DFT results

When a 2D sheet of Ta3NbS8 is calculated with r²SCAN, the work function is 6.09 eV.
When a (110) surface slab of RhAl (ca. 8 Å thick) is calculated with GGA-PBEsol, the work function is 4.91 eV.
We ran r²SCAN+D3(BJ) on the (100) surface of ReGe2 in C2/m (4.0 Å film) and found that its work function is 4.61 eV.
We ran GGA-PBE on a Na2CdPb(110) slab in F-43m, no. 216 (5.3 Å slab) and found that its work function is 2.80 eV.